When monoclinic Sn₂Ge₂S₅Se₃ (space group No. 8) is calculated with SCAN (remark: doubtful: it includes the strain energy of another functional's geometry), the energy relative to the composition-weighted average of Sn₄S₅Se₃ and Ge₄S₅Se₃ in their Cm forms is 7.134 meV/atom.